Calculated properties

formula & system & theory & remark & result \\
\hline
regular Si-Si bond with added 2 H near the interface of nitrided SiO2 on Si(001) & 1.2 Å on the silicon side of interface no. 1 & HISS & one site in one model; not checked against measurements & energy change on passivation, with atoms exchanged with H2 molecules and the Fermi level at the centre of the silicon band gap (negative if energy is released) -0.34 eV \\
a Zn vacancy with added H near the interface of amorphous Al2O3 on amorphous InGaZn4O7 & 2.4 Å into the amorphous InGaZn4O7 from interface 1 & hybrid DFT (HSE06) & one site in one model; includes a wider rearrangement of the stack; not checked against measurements & defect passivation energy, H2 molecule reference, mid-gap Fermi level of amorphous InGaZn4O7 (negative = energy released) -2.27 eV \\
an O vacancy with added H near the interface of amorphous HfO2 on amorphous InGa3Zn2O8 & 0.7 Å into the amorphous InGa3Zn2O8 from interface 1 & HISS & one site in one model; a nearby site is lower; a lower state of another sort isn't counted; a lower structure may be missing; the passivant doesn't stay bonded at the defect; its depth differs with its charge; not checked against measurements & defect passivation energy, H2 molecule reference, mid-gap Fermi level of amorphous InGa3Zn2O8 (negative = energy released) -2.39 eV \\
Ge_Ga+H near the a-SiO2/a-InGaZnO4 interface (model 2) & in the amorphous InGaZnO4, 4.1 Å away from interface 1 & DFT (r2SCAN) & one site in one model; not checked against measurements & defect passivation energy, H2 molecule reference, mid-gap Fermi level of amorphous InGaZnO4 (negative = energy released) -1.10 eV \\
an O dangling bond (backed by two Al) with added H near the interface of amorphous Al2O3 on monolayer MoS2 & 1.8 Å into the amorphous Al2O3 from interface 1 & HISS & one site in one model; a lower structure may be missing; not checked against measurements & passivation reaction energy (negative if exothermic) exchanging atoms with H2 molecules (Fermi level at mid-gap of monolayer MoS2) -2.24 eV \\
complex of one oxygen vacancy and 2 hydrogen atoms near the a-Al2O3/a-InGa3Zn2O8 interface & in the amorphous Al2O3, 0.4 Å away from interface 2 & hybrid DFT (HSE06) & one site in one model; includes a wider rearrangement of the stack; a lower structure may be missing; the passivant doesn't stay bonded at the defect; an unsure charge correction; not checked against measurements & defect passivation energy, H2 molecule reference, mid-gap Fermi level of amorphous InGa3Zn2O8 (negative = energy released) -2.93 eV \\
nitrogen on the oxygen site with added hydrogen near the interface of a-Al2O3 on a-InGaZnO4 & in the amorphous InGaZnO4, 2.7 Å away from interface 2 & DFT (r2SCAN) & one site in one model; includes a wider rearrangement of the stack; an unsure charge correction; its depth differs with its charge; not checked against measurements & defect passivation energy, H2 molecule reference, mid-gap Fermi level of amorphous InGaZnO4 (negative = energy released) -1.83 eV \\
As dangling bond (backed by one Al, one Ga and one In) with added H near the interface of Al2O3 on As-terminated In0.5Ga0.5As(001) & 0.8 Å deep in In0.5Ga0.5As, measured from interface 2, its As-terminated (001) bottom face adjoining Al2O3 & DFT (r2SCAN) & one site in one model; the defect moves or rebonds away from this site; a lower structure may be missing; not checked against measurements & energy change upon passivation, with atoms supplied by or released as H2 molecules and the Fermi energy at the center of the In0.5Ga0.5As bandgap (negative when exothermic) -0.17 eV \\
near-interface O vacancy with H incorporated in an amorphous Al2O3/bixbyite In2O3(001) stack & in the amorphous Al2O3, 0.1 Å away from interface 1 & DFT (r2SCAN) & one site in one model; a nearby site is lower; a lower state of another sort isn't counted; a lower structure may be missing; the passivant doesn't stay bonded at the defect; not checked against measurements & passivation energy (negative if exothermic) referenced to molecular H2, for E_F at mid-gap in bixbyite In2O3 -1.26 eV \\
V_O with added H near the a-HfO2/a-InGaZnO4 interface & in the amorphous HfO2, 0.0 Å away from interface 1 & HISS & one site in one model; includes a wider rearrangement of the stack; a lower structure may be missing; the passivant doesn't stay bonded at the defect; its depth differs with its charge; not checked against measurements & defect passivation energy, H2 molecule reference, mid-gap Fermi level of amorphous InGaZnO4 (negative = energy released) -2.29 eV \\
Si dangling bond (backed by two O and one Ge) with added H near the interface of SiO2 on Ge(001) & in the amorphous SiO2, 1.1 Å away from interface 2 & DFT (r2SCAN) & one site in one model; a lower structure may be missing; the same calculation in HSE06 missed its lab check & energy change on passivation, with atoms exchanged with H2 molecules and the Fermi level at the centre of the germanium band gap (negative if energy is released) -0.57 eV \\
Si dangling bond (backed by three O) with added H near the interface of SiO2 on Si0.75Ge0.25(110) strained to Si & in the amorphous SiO2, 4.3 Å away from interface 2 & HISS & one site in one model; a lower structure may be missing; the same calculation in HSE06 missed its lab check & energy change upon passivation, with atoms supplied by or released as H2 molecules and the Fermi energy at the center of the Si0.75Ge0.25 bandgap (negative when exothermic) -1.85 eV \\